[DFT-PBEsol] LiNaKSb (No. 160) (remark: without LO-TO splitting): top zone-centre optical mode = 308 cm^-1
[MACE-MPA-0 (machine-learned potential)] TaLaSbO (No. 129): polycrystalline shear modulus in the Voigt-Reuss-Hill approximation = 47.12 GPa, Young's modulus (Voigt–Reuss–Hill average) = 122.9 GPa, single-crystal elastic constant C11 = 180.7 GPa, single-crystal elastic constant C12 = 116.0 GPa, single-crystal elastic constant C13 = 79.24 GPa, single-crystal elastic constant C33 = 103.0 GPa
[r2SCAN+rVV10] SiC2O4 (C2/c) (remark: doubtful): electron effective mass = 3.28 m_0
[hybrid DFT (HSE06)] Al7Ag (No. 10) (remark: without LO-TO splitting): top zone-centre optical mode = 320 cm^-1
[SevenNet-l3i5 (machine-learned potential)] TlLaSe2 (No. 166), on the lattice of SmTlSe2 (remark: without LO-TO splitting): top zone-centre optical mode = 150 cm^-1
[PET-OMat-S (machine-learned potential)] Ca3YLu2Ir6 (Cmmm): polycrystalline shear modulus in the Voigt-Reuss-Hill approximation = 43.54 GPa, Young's modulus (Voigt–Reuss–Hill average) = 114.2 GPa, polycrystalline Poisson's ratio ν (Hill average) = 0.311, polycrystalline longitudinal sound velocity = 3.628 km/s, transverse elastic wave velocity in the polycrystal = 1.899 km/s, θD from elastic constants = 234.5 K
[LDA (VWN)] Hf2CrIn (Cmmm): D(E) averaged from about 0.4 eV below to about 0.4 eV above EF = 0.741 states/eV per atom
[DFT-PBEsol] Pd2Ba2Si3Ge3 (No. 5): polycrystalline longitudinal sound velocity = 4.790 km/s, transverse elastic wave velocity in the polycrystal = 2.697 km/s, θD from elastic constants = 328.4 K
[DFT (r2SCAN)] GaB4As4Sb (No. 82): average ε∞ = 10.60, long-wavelength refractive index n∞ averaged over polarisation directions = 3.256
[DFT (r2SCAN)] AlAuNb (No. 107): room-temperature resistivity = 39.3 micro-ohm cm
[PET-OMAD-S (machine-learned potential)] InTi4C2As (No. 187): mean atomic volume = 13.8 Å3/atom
[DFT-PBEsol] Pt2Ru4MoTa (No. 139): single-crystal elastic constant C33 = 474.0 GPa, single-crystal elastic constant C44 = 246.1 GPa, polycrystalline Poisson's ratio ν (Hill average) = 0.248, polycrystalline longitudinal sound velocity = 6.082 km/s, transverse elastic wave velocity in the polycrystal = 3.519 km/s, θD from elastic constants = 478.9 K
[DFT-PBEsol] Zn3Be2Se4Te (No. 160), -3% biaxial strain in the (11-20) plane (remark: without LO-TO splitting): top zone-centre optical mode = 570 cm^-1
[DFT (r2SCAN)] MoW2Ta (No. 71), at 4 GPa: D(E) averaged from about 0.2 eV below to about 0.2 eV above EF = 0.365 states/eV per atom, average Fermi velocity = 8.055 10⁵ m/s
[TPSS] Zn4KP3 (No. 166) (remark: doubtful: it includes the strain energy of another functional's geometry): ΔHf = -0.27 eV atom⁻¹
[MACE-MPA-0 (machine-learned potential)] Zn4NbTi (No. 216): polycrystalline longitudinal sound velocity = 5.550 km/s, transverse elastic wave velocity in the polycrystal = 3.035 km/s, θD from elastic constants = 406.3 K
[optPBE-vdW] ZrSSe (No. 12): softest optical mode frequency at q = 0 (negative if unstable) = 56.89 cm^-1
[AM05] Ga2Ca3O6 (No. 139), at 3 GPa: calculated energy gap = 1.77 eV
[hybrid DFT (HSE06)] Pd2InAu2Sb (No. 115): calculated energy gap = 0.00 eV
[DFT-PBEsol] In2ZnAu (No. 194): softest optical mode frequency at q = 0 (negative if unstable) = -42.65 cm^-1
[hybrid DFT (HSE06)] SiCN2 (No. 31): calculated direct gap Eg,dir = 3.659 eV
[DFT (r2SCAN)] Ga3Ru2 (No. 139), +1.5% uniaxial strain along [100]: softest optical mode frequency at q = 0 (negative if unstable) = 107.0 cm^-1
[hybrid DFT (HSE06)] Y2Rh2Sb (Immm): D(E) averaged from about 0.2 eV below to about 0.2 eV above EF = 0.288 states/eV per atom
[optB88-vdW] TaAlRu3 (Cmcm) (remark: doubtful: it includes the strain energy of another functional's geometry): ΔHf = -0.39 eV atom⁻¹
[PBEsol+D3] CH2ClF (No. 4), at 4 GPa (remark: without LO-TO splitting): top zone-centre optical mode = 3109 cm^-1
[DFT-PBEsol] ZrCaH6 (No. 225): ΔHf = 0.04 eV atom⁻¹
[vdW-DF2] ScCuSe2 (No. 25), at 0.5 GPa: mean atomic volume = 26.1 Å3/atom
[hybrid DFT (HSE06)] Sr2Ba2P2O (No. 139), +1% biaxial strain in the (001) plane (remark: without LO-TO splitting): top zone-centre optical mode = 318 cm^-1
[PET-OMat-S (machine-learned potential)] Sn2SiC (P3m1), +2% uniaxial strain along [0001]: mean atomic volume = 22.2 Å3/atom
[r2SCAN+rVV10+SOC] Ga4In2Te3SSe2 (No. 8): calculated energy gap = 1.43 eV
[DFT (r2SCAN)] HfSnO3 (No. 160), -4.5% biaxial strain in the (0001) plane, other dimensions held (remark: doubtful: two programs disagree under PBEsol): static εr = 25.7
[DFT (r2SCAN)] LiK3Rb2O2Te (No. 25) (remark: doubtful): orientationally averaged effective hole mass (harmonic average) = 2.589 m_0